LaAl2Ge2 (P-3m1) by r2SCAN => heat of formation -0.55 eV per atom
ReFe3B2 (P6/mmm) by PBE => rigidity modulus 174 GPa, Young's modulus E 439 GPa